Rb3KSe2 (P-4m2) by DFT-r2SCAN → cell volume per atom 42 Å³ per atom
NbSiP (P4/nmm) by DFT-HSE06 → cell volume per atom 15 Å³ per atom